Q: What does PBEsol give for rock-salt ZnO with 2.08% Zr substitution and 2.08% compensating cation vacancies (both per cation site) (cell and ions relaxed to zero stress, single Zn46ZrO48 SQS cell) (remark: the same calculation in r2SCAN+rVV10 missed its lab check)?
A: The energy relative to the wurtzite phase is 181.6 meV per formula unit.